Relaxed structures from a DFT study of Si on Ga's site near the interface of amorphous SiO2 on amorphous InGaZnO4

They can include metastable forms and reference structures, such as a clean host or a free molecule. Learned potentials proposed many of the starting structures, and made any amorphous part.

A periodic cell (Ga19In20O150Si36Zn20, net moment 1 μB), relaxed in HSE06:
245
Lattice="11 0 0 0 11 0 0 0 26.3236" pbc="T T T"
O 7.54 9.915 0.114
Si 9.212 10 0.098
O 6.716 1.862 0.417
O 9.68 0.449 0.461
O 4.634 3.692 0.524
O 1.497 7.463 0.547
Zn 8.857 2.103 0.596
Zn 0.389 5.652 0.621
Ga 6.251 0.131 0.741
O 2.186 2.484 0.703
O 2.229 10.527 0.799
In 5.32 5.755 0.862
O 9.472 6.043 0.898
O 9.813 8.943 1.216
O 6.409 7.573 1.294
Ga 0.554 8.504 1.809
Zn 3.039 3.812 1.979
In 8.451 7.363 2.001
In 2.012 0.968 2.213
O 9.071 3.186 2.176
O 1.058 4.616 2.191
O 6.071 10.641 2.497
Zn 5.326 8.774 2.602
O 4.416 5.265 2.682
O 3.329 8.315 2.748
Ga 10.742 3.433 2.854
O 10.889 7.248 3.049
O 0.353 1.723 3.142
O 1.108 9.727 3.099
O 6.018 2.667 3.205
O 3.109 2.453 3.437
Zn 7.897 2.387 3.452
O 3.411 10.822 3.495
O 8.194 8.475 3.718
Si 2.616 9.426 3.703
Ga 5.69 4.378 3.782
O 7.158 5.508 3.884
Zn 3.92 6.79 3.865
Zn 7.533 10.259 3.89
In 5.062 1.014 4.039
Zn 0.833 5.749 3.955
O 8.63 0.797 4.275
O 10.49 4.301 4.527
O 5.343 8.027 4.457
In 10.695 0.626 4.784
In 10.033 8.108 4.756
O 2.501 6.056 4.894
Zn 6.984 7.24 5.066
Ga 2.641 2.21 5.218
In 8.561 4.794 5.34
O 2.583 8.969 5.272
O 6.278 10.824 5.305
O 4.848 4.522 5.432
O 1.657 0.725 5.528
O 7.341 3.107 5.602
O 10.555 9.798 5.702
O 8.739 6.814 5.838
O 4.319 1.805 5.891
O 0.291 6.916 6.003
Zn 5.237 9.264 6.038
O 1.96 3.571 6.323
Ga 3.265 4.965 6.318
Ga 2.003 7.517 6.333
In 7.954 1.196 6.4
O 10.091 1.824 6.406
Zn 10.966 3.567 6.481
Ga 5.733 3.505 6.753
O 6.376 7.923 7.066
In 2.042 10.499 7.152
O 9.521 4.72 7.31
O 3.168 6.462 7.351
Ga 10.093 6.574 7.432
O 4.241 10.116 7.489
O 6.166 1.809 7.623
Zn 10.145 9.757 7.602
O 8.271 10.5 7.553
Ga 4.541 0.934 7.655
O 6.644 4.894 7.691
O 4.058 3.89 7.895
O 1.662 8.6 7.899
Ga 7.645 8.834 8.01
O 2.795 1.243 8.213
O 9.331 8.066 8.247
Zn 10.368 1.578 8.43
Ga 2.435 3.012 8.433
Zn 5.738 6.614 8.419
O 8.511 2.211 8.526
O 0.393 10.925 8.486
Ga 8.015 4.024 8.622
O 0.584 3.222 8.744
O 0.469 6.115 8.697
In 2.324 7.037 9.282
Ga 6.841 1.494 9.43
O 4.37 7.681 9.497
Ga 10.817 4.689 9.628
O 5.061 0.69 9.67
O 6.908 9.117 9.683
Zn 4.855 4.115 9.822
In 4.803 9.628 9.776
O 6.641 3.317 9.947
O 8.983 4.937 9.924
Zn 0.937 9.757 10.057
O 3.142 3.051 10.241
O 6.295 6.145 10.431
O 3.494 5.602 10.522
O 2.869 10.155 10.774
O 7.645 0.75 10.908
O 10.303 10.436 10.889
In 3.152 1.159 10.99
O 1.376 8.04 10.997
In 8.367 9.747 10.989
Ga 7.946 5.869 11.207
O 0.536 5.016 11.303
Ga 4.772 6.759 11.302
O 9.77 2.561 11.459
Zn 2.375 4.337 11.486
O 8.978 7.312 11.679
In 7.744 2.696 11.833
Ga 10.586 0.966 11.905
O 1.294 1.634 11.993
O 4.769 8.525 12.047
In 0.131 6.96 12.294
O 5.72 2.549 12.366
Zn 10.58 3.899 12.616
O 7.606 4.679 12.578
In 2.705 8.96 12.718
O 7.592 9.514 12.894
O 3.611 1.17 13.061
O 4.562 5.747 13.058
O 2.196 6.908 13.341
O 2.45 4.218 13.43
O 9.933 0.088 13.453
Si 5.116 1.577 13.543
Ga 5.759 9.225 13.536
O 10.264 5.554 13.647
Zn 8.517 7.902 13.558
O 5.925 0.17 13.663
O 10.414 8.419 13.68
Zn 7.902 0.24 13.82
O 1.372 10.157 13.754
In 5.953 4.26 13.879
Si 3.111 5.666 13.871
In 1.929 2.117 13.994
O 8.233 2.137 14.023
O 10.871 2.725 14.138
Si 10.841 9.903 14.155
O 6.625 7.77 14.403
O 4.078 9.257 14.505
O 5.102 2.58 14.78
Si 9.485 2.584 14.973
Si 9.767 5.493 15.18
O 8.645 6.673 15.39
O 9.113 4.063 15.532
O 6.357 5.316 15.524
O 3.398 5.675 15.464
Si 6.994 6.747 15.614
O 10.363 10.038 15.719
O 2.078 2.024 15.972
O 0.021 5.742 16.146
Si 4.051 9.726 16.071
O 9.74 1.576 16.208
O 5.374 10.63 16.27
O 7.891 10.825 16.447
O 2.739 10.54 16.513
Si 9.503 0.041 16.646
Si 3.571 5.149 16.992
O 6.651 7.412 17.043
Si 2.448 1.022 17.143
O 4.37 3.771 17.061
O 4.227 8.488 17.075
Si 6.502 0.224 17.233
O 6.291 1.817 17.398
O 2.075 4.98 17.613
Si 0.565 5.549 17.637
Si 4.937 2.557 17.931
O 4.432 6.146 17.94
Si 5.254 7.523 17.855
O 3.765 1.448 18.004
O 1.252 0.94 18.233
O 9.899 10.801 18.183
O 0.566 7.033 18.288
O 10.574 4.589 18.496
O 6.462 10.554 18.705
Si 10.898 0.736 19.058
O 10.064 2.104 19.295
O 5.721 8.102 19.302
O 5.328 3.115 19.408
O 2.598 8.166 19.599
Si 1.172 7.41 19.719
Si 10.312 3.619 19.761
Si 5.873 9.622 19.876
O 4.361 9.995 20.343
O 0.225 0.04 20.472
O 3.082 3.936 20.471
O 1.406 6.047 20.539
O 0.173 8.398 20.515
O 0.612 3.562 20.697
Si 4.67 3.84 20.671
O 9.09 4.163 20.708
O 5.165 5.373 20.854
Si 3.327 8.875 20.865
Si 1.76 4.586 21.094
O 6.769 9.779 21.201
Si 0.591 9.737 21.337
O 4.033 7.701 21.746
O 2.17 9.636 21.7
O 4.981 3.01 22.019
Si 4.96 6.418 22.065
Si 8.808 3.966 22.289
O 6.453 6.905 22.399
O 7.548 3.004 22.515
O 1.873 4.754 22.687
O 10.808 9.776 22.731
Si 6.755 10.337 22.738
O 6.085 0.807 22.831
O 8.868 7.988 22.883
Si 6.118 2.4 22.976
O 10.144 3.42 23.003
O 8.487 5.379 23.105
O 8.324 10.558 23.119
O 4.309 5.604 23.333
Si 7.785 6.867 23.259
Si 9.42 9.425 23.429
O 6.061 9.311 23.742
Si 2.862 5.095 23.897
O 5.804 2.842 24.504
Si 10.559 3.398 24.572
O 2.28 6.375 24.724
O 0.735 2.325 24.814
O 2.928 3.731 24.778
O 7.465 6.917 24.861
O 3.004 0.948 25.039
O 9.684 9.352 25.016
O 2.782 9.1 25.088
O 10.881 4.882 25.175
O 9.129 3.115 25.318
Si 2.251 2.37 25.411
In 8.668 5.216 25.564
In 6.064 8.477 25.581
Si 2.687 7.594 25.713
Si 3.18 10.518 25.841
Si 5.952 3.168 26.077
O 4.248 7.255 26.136
O 4.797 10.327 26.22
O 6.853 4.534 26.305

A periodic cell (Ga39In40O300Si71Zn40, charge +1), relaxed in HSE06:
490
Lattice="11 11 0 -11 11 0 0 0 26.3236" pbc="T T T"
O -6.263 10.29 0.003
O -4.142 15.56 0.016
O -3.454 9.936 0.1
Si -1.785 10.038 0.054
Si 9.32 10.056 0.123
O 7.626 9.923 0.192
O -1.314 11.49 0.395
O -4.307 12.884 0.404
O 6.733 12.874 0.436
O 9.734 11.525 0.478
O 4.664 14.709 0.55
O -6.375 14.753 0.535
O 1.536 18.453 0.516
Zn -2.147 2.149 0.604
Zn 0.41 5.684 0.579
O 1.521 7.496 0.568
Zn -2.155 13.126 0.596
O 2.172 2.473 0.719
Ga -4.758 11.143 0.706
O 2.204 13.508 0.718
Zn 0.388 16.777 0.65
O -8.881 10.426 0.804
O 2.281 10.549 0.826
Ga 6.304 11.14 0.754
In -5.652 5.751 0.867
In 5.364 5.793 0.894
O -1.5 6.065 0.889
O -1.545 17.056 0.971
O -4.451 7.436 1.11
O -1.166 9.003 1.189
O -1.009 20.008 1.19
O 6.469 7.609 1.312
Ga 0.563 8.549 1.803
In -2.527 7.45 1.907
In -2.401 18.589 1.905
Ga 0.958 19.664 1.93
Zn 3.031 3.821 1.984
Zn 3.003 14.857 1.981
O -1.953 3.211 2.198
O 1.051 4.68 2.179
In -9.072 11.965 2.195
In 2.006 12 2.224
O -1.933 14.197 2.183
O 1.038 15.66 2.207
O -4.92 10.736 2.468
O 6.071 10.658 2.505
Zn 5.336 8.794 2.602
O 4.43 5.326 2.692
Zn -6.336 9.326 2.732
O 4.334 16.339 2.663
O -8.238 8.414 2.83
O 3.342 8.356 2.757
Ga -0.299 3.541 2.868
Ga -0.27 14.477 2.865
O -0.15 7.32 3.04
O 1.116 9.772 3.087
O 0.337 12.758 3.148
O 0.019 18.396 3.082
O 0.776 21.18 3.143
O 5.974 13.716 3.219
O -4.965 13.755 3.18
O 0.452 1.939 3.29
O -7.457 10.89 3.324
Zn -3.108 13.398 3.447
O -7.86 13.483 3.436
O 3.082 13.494 3.449
O 3.408 10.86 3.524
Zn 7.862 13.461 3.493
O -2.855 8.497 3.648
O 8.219 8.511 3.696
Si 2.614 9.461 3.709
Zn 3.7 17.94 3.746
Ga -5.329 15.428 3.812
Ga 5.574 15.425 3.776
O -3.964 5.551 3.889
Zn 0.792 5.824 3.929
Zn 3.897 6.829 3.889
Zn -3.569 10.263 3.865
Zn 7.529 10.281 3.896
Zn 0.837 16.811 3.948
In 5.062 12.039 4.047
In -5.949 12.149 4.026
O -3.865 16.525 3.95
Ga -8.71 9.801 4.151
O -5.834 8.162 4.283
O -2.423 11.792 4.274
O 8.616 11.827 4.256
O -0.62 4.444 4.503
O 5.348 8.05 4.451
O -0.533 15.358 4.532
In -0.311 0.579 4.673
In -1.051 8.137 4.745
In -0.346 11.652 4.776
In -0.956 19.12 4.767
O 2.455 6.085 4.877
Zn -4.156 7.338 4.892
O 2.476 17.085 4.944
Zn 6.99 7.26 5.043
Ga -8.411 13.176 5.181
Ga 2.62 13.214 5.223
O 2.557 8.979 5.27
O -4.821 10.844 5.279
O 6.27 10.835 5.296
In -2.561 4.895 5.364
O -9.22 11.524 5.395
O 4.802 15.51 5.446
O -6.196 15.56 5.444
In -2.464 15.811 5.369
O 1.619 11.739 5.527
O -3.699 14.124 5.606
O 7.343 14.121 5.579
O -8.301 8.989 5.709
O -0.482 9.817 5.676
O -0.426 20.8 5.732
O -2.387 6.904 5.803
O -2.264 17.843 5.832
O 4.299 12.807 5.894
O -6.715 12.857 5.904
O 0.223 6.958 5.993
Zn -5.934 9.277 6
Zn 5.234 9.277 6.036
O 0.273 17.964 6.09
O 1.892 3.547 6.234
O -0.84 1.81 6.334
Ga 3.187 4.949 6.294
Ga 1.945 7.532 6.331
O 1.94 14.57 6.336
Ga 3.23 15.976 6.318
Zn -0.099 3.611 6.357
In -3.093 12.214 6.39
In 7.994 12.23 6.389
O -0.951 12.861 6.385
Zn -0.052 14.593 6.488
Ga 1.96 18.507 6.527
Ga -5.323 14.52 6.754
Ga 5.697 14.489 6.75
O -4.735 7.934 6.98
O 6.363 7.926 7.062
In 2.017 10.508 7.144
O -1.509 4.761 7.268
O 3.069 6.437 7.34
In -8.959 10.464 7.262
O -1.512 15.739 7.317
Ga -0.94 6.6 7.436
O 4.221 10.112 7.473
O -2.781 10.49 7.475
O 8.24 10.511 7.526
O 3.108 17.395 7.457
Ga -0.935 17.587 7.485
Zn -0.91 9.775 7.579
O -6.729 10.143 7.589
O -4.863 12.836 7.633
O 6.165 12.799 7.596
Zn -0.89 20.79 7.617
O -4.367 4.896 7.652
Ga 4.532 11.925 7.66
Ga -6.481 11.963 7.661
O -4.391 15.892 7.703
O 1.636 8.614 7.904
Ga -3.436 8.831 7.917
O -7.009 14.902 7.889
O 4.058 14.865 7.905
Ga 7.62 8.85 8.006
O -1.74 8.084 8.21
O 2.779 12.234 8.205
O -8.242 12.265 8.162
O 1.611 19.595 8.158
O -1.698 19.089 8.268
Zn -0.606 1.629 8.377
Zn -5.308 6.617 8.39
Zn 5.755 6.619 8.438
Zn -0.662 12.587 8.413
Ga 2.422 14.002 8.431
Ga 2.409 3.016 8.469
O 0.351 10.929 8.46
O -10.635 10.961 8.474
O -2.521 13.208 8.519
O 8.52 13.226 8.45
Ga -3.007 4.027 8.602
Ga -3.021 15.016 8.636
O 0.577 3.256 8.735
O 0.422 6.154 8.706
O 0.566 14.217 8.737
O 0.43 17.104 8.749
In 2.31 7.034 9.279
Ga -4.201 12.5 9.447
Ga 6.846 12.477 9.394
In 2.31 17.971 9.406
O -6.633 7.653 9.521
O 4.358 7.667 9.478
Ga -0.194 4.707 9.625
O -4.122 9.124 9.617
O 5.06 11.677 9.644
O 6.895 9.117 9.682
O -5.973 11.718 9.699
Ga -0.203 15.661 9.661
In -6.226 9.625 9.752
In 4.792 9.615 9.778
Zn -6.173 15.107 9.83
Zn 4.851 15.086 9.835
O -2.027 4.922 9.902
O 6.647 14.296 9.916
O -2.038 15.917 9.934
Zn 0.915 9.739 10.032
O -4.386 14.323 9.956
Zn 0.94 20.67 10.024
O 3.126 14.03 10.239
O -7.871 14.027 10.255
O -4.702 6.12 10.419
O -4.704 17.157 10.438
O 3.486 5.589 10.518
O 3.508 16.563 10.567
O -8.134 10.137 10.767
O 2.858 10.142 10.753
In -2.663 9.725 10.943
O -0.719 10.415 10.867
O 10.322 10.382 10.879
O -3.364 11.739 10.892
O 7.669 11.731 10.85
O 1.37 8.029 10.991
In 8.376 9.719 10.989
In -7.838 12.135 11.03
In 3.135 12.141 10.989
O 1.391 19.003 11.087
Ga -3.055 5.844 11.2
Ga -3.06 16.859 11.225
O 0.53 5.003 11.298
Ga -6.207 6.741 11.317
Ga 4.763 6.744 11.309
O 0.541 15.984 11.323
O -1.223 2.523 11.446
Zn 2.366 4.324 11.495
O -1.236 13.542 11.45
Zn 2.376 15.294 11.518
O -2.023 7.287 11.665
O -2.02 18.295 11.692
In -3.261 13.676 11.846
In 7.75 13.653 11.823
Ga -0.402 0.924 11.887
Ga -0.426 11.939 11.893
O 1.297 1.613 12.001
O 4.759 8.517 12.037
O 1.282 12.609 11.992
O -6.234 8.499 12.063
In 0.13 6.942 12.295
O 5.724 13.521 12.338
O -5.283 13.523 12.372
In 0.138 17.925 12.355
Zn -0.432 3.873 12.607
O -3.382 4.641 12.56
Zn -0.424 14.866 12.627
O -3.405 15.66 12.583
In -8.293 8.925 12.741
In 2.7 8.946 12.72
O -3.418 9.492 12.853
O 7.589 9.503 12.887
O 4.56 5.734 13.053
O -7.386 12.151 13.092
O 3.611 12.155 13.051
O 4.58 16.722 13.072
O 2.196 6.894 13.333
O 2.45 4.204 13.433
O -1.07 11.063 13.442
O 9.932 11.059 13.44
O 2.205 17.871 13.383
Zn -2.484 7.893 13.542
Ga -5.241 9.205 13.541
Ga 5.756 9.212 13.534
Si 5.12 12.562 13.527
O 2.468 15.185 13.45
O -0.73 5.533 13.643
Si -5.876 12.555 13.561
Zn -2.486 18.894 13.567
O -0.587 8.402 13.672
O -5.067 11.147 13.673
O 5.925 11.154 13.654
O -0.751 16.518 13.66
O -0.591 19.396 13.709
O -9.627 10.136 13.754
O 1.369 10.144 13.75
Zn -3.092 11.21 13.8
Si 3.11 5.653 13.873
Zn 7.904 11.213 13.852
In -5.05 15.245 13.891
In 5.979 15.241 13.882
Si 3.132 16.633 13.893
In 1.92 2.1 14.005
O -2.763 13.11 14.016
In 1.926 13.088 14
O 8.233 13.117 14.017
O -0.133 2.709 14.135
O -0.13 13.699 14.145
Si -0.162 9.884 14.152
Si -0.156 20.886 14.159
O -4.352 7.768 14.411
O 6.63 7.76 14.402
O -6.913 9.236 14.518
O 4.076 9.238 14.502
O -5.875 13.561 14.794
O 5.117 13.566 14.762
Si -1.518 2.572 14.972
Si -1.518 13.558 14.978
Si -1.223 5.48 15.18
Si -1.243 16.465 15.198
O -2.338 6.665 15.392
O -2.357 17.65 15.404
O -1.887 4.052 15.525
O -4.621 5.307 15.52
O 3.401 5.664 15.463
O -1.9 15.034 15.539
O -4.654 16.312 15.528
O 3.427 16.645 15.481
Si -3.987 6.738 15.621
Si -4.007 17.738 15.62
O -0.641 10.018 15.714
O -0.626 21.037 15.721
O -8.914 13.011 15.978
O 2.104 13.016 15.972
O 0.035 5.724 16.142
Si -6.937 9.708 16.084
Si 4.051 9.708 16.071
O -1.264 1.568 16.209
O -1.257 12.552 16.21
O 0.021 16.706 16.151
O -5.619 10.618 16.285
O 5.381 10.604 16.264
O 7.896 10.806 16.43
O -8.25 10.524 16.515
O 2.742 10.528 16.511
O -3.105 10.806 16.464
Si 9.507 11.032 16.648
Si -1.493 11.018 16.654
Si 3.579 5.136 16.993
O 6.651 7.41 17.043
Si 3.588 16.128 17.013
O -4.335 7.396 17.05
O -6.758 8.472 17.089
O 4.222 8.47 17.076
Si -8.542 12.004 17.146
Si 2.46 12.011 17.146
O -6.625 14.756 17.055
O 4.389 14.75 17.08
Si -4.491 11.212 17.25
Si 6.509 11.199 17.228
O -4.703 12.806 17.414
O 6.302 12.792 17.393
O 2.086 4.97 17.617
Si 0.575 5.538 17.638
O 2.087 15.964 17.62
Si 0.573 16.526 17.643
O 4.442 6.129 17.942
Si -5.73 7.507 17.868
Si 5.254 7.511 17.859
Si -6.059 13.549 17.936
Si 4.955 13.53 17.942
O -7.23 12.438 18.01
O 3.78 12.423 18.009
O 4.449 17.128 17.956
O -1.083 10.785 18.186
O 9.894 10.79 18.184
O -9.74 11.912 18.227
O 1.257 11.947 18.226
O 0.573 7.021 18.291
O 0.567 18.012 18.288
O -0.412 4.575 18.494
O -0.416 15.57 18.508
O -4.527 10.546 18.723
O 6.474 10.53 18.7
Si -0.092 0.714 19.054
Si -0.093 11.735 19.055
O -0.909 2.09 19.293
O -5.26 8.091 19.314
O 5.721 8.086 19.307
O -0.941 13.095 19.299
O -5.679 14.123 19.41
O 5.356 14.076 19.421
O 2.607 8.149 19.606
O 2.6 19.134 19.597
Si 1.171 7.409 19.723
Si 1.171 18.385 19.721
Si -0.668 3.603 19.758
Si -0.679 14.604 19.776
Si -5.128 9.614 19.888
Si 5.878 9.607 19.876
O -6.649 9.977 20.327
O 4.367 9.984 20.342
O 3.101 14.933 20.427
O 3.094 3.971 20.505
O 0.178 8.414 20.505
O -10.761 11.019 20.465
O 0.251 11.053 20.471
O 1.397 17.022 20.545
O 0.175 19.377 20.515
O 1.387 6.056 20.565
O 0.624 3.564 20.709
O -1.907 4.127 20.689
O 0.63 14.53 20.702
Si 4.684 14.823 20.664
Si -6.317 14.851 20.681
O -1.889 15.162 20.732
O 5.196 16.351 20.847
O 5.202 5.376 20.876
Si -7.669 8.849 20.857
Si 3.336 8.864 20.869
Si 1.759 4.6 21.119
Si 1.781 15.56 21.079
O -4.263 9.788 21.233
O 6.768 9.761 21.207
Si 0.606 9.746 21.332
Si 0.603 20.717 21.331
O -6.952 7.679 21.736
O -8.821 9.608 21.697
O 2.181 9.627 21.704
O 4.042 7.695 21.76
Si -6.007 6.409 22.046
O -6.002 14.01 22.021
O 4.963 14.005 22.029
Si 4.97 6.416 22.086
Si -2.189 3.948 22.269
Si -2.175 14.985 22.314
O -4.518 6.926 22.358
O 6.451 6.917 22.453
O -3.433 14.02 22.548
O 7.535 14.011 22.519
O 1.864 4.772 22.717
O -0.181 9.802 22.724
Si 6.775 10.346 22.731
O 1.934 15.709 22.671
O -0.173 20.775 22.725
O -2.101 8 22.828
Si -4.256 10.348 22.767
O 6.083 11.803 22.82
O -4.907 11.826 22.884
O -2.128 19.012 22.916
O -0.861 3.394 22.998
O -2.477 5.38 23.047
Si -4.87 13.423 22.995
Si 6.11 13.396 22.977
O -0.832 14.459 23.033
O -2.68 10.559 23.121
O 8.347 10.59 23.083
O -2.502 16.399 23.128
Si -3.172 6.864 23.196
O 4.311 5.592 23.347
O 4.367 16.593 23.328
Si -3.202 17.884 23.289
Si -1.572 9.431 23.402
Si 9.435 9.459 23.426
O -4.951 9.336 23.791
O 6.115 9.33 23.773
Si 2.87 5.082 23.922
Si 2.916 16.076 23.876
O 5.801 13.816 24.515
O -5.205 13.897 24.513
Si -0.445 3.406 24.565
Si -0.425 14.442 24.603
O 2.316 17.358 24.678
O 0.719 2.324 24.828
O 2.926 3.699 24.784
O 2.326 6.353 24.796
O -3.48 6.912 24.796
O 0.753 13.371 24.843
O 2.976 14.73 24.787
O -3.508 17.934 24.9
O -1.32 9.346 24.994
O -1.292 20.433 25.007
O -8.203 9.073 25.066
O 2.824 9.11 25.115
O -8.03 11.91 25.099
O 3.027 11.96 25.062
O -0.111 4.896 25.152
O -0.125 15.928 25.221
O -1.874 3.148 25.322
O -1.864 14.153 25.337
Si 2.232 2.353 25.423
Si 2.275 13.389 25.424
In -2.325 5.249 25.552
In -4.891 8.428 25.587
In 6.122 8.508 25.608
In -2.315 16.241 25.61
Si 2.729 7.606 25.746
Si 2.71 18.561 25.683
Si -7.865 10.466 25.871
Si 3.222 10.533 25.86
O -6.736 7.243 26.144
Si -5.061 14.207 26.087
Si 5.968 14.173 26.078
O 4.295 7.285 26.178
O 4.847 10.335 26.232
O -4.127 4.529 26.285
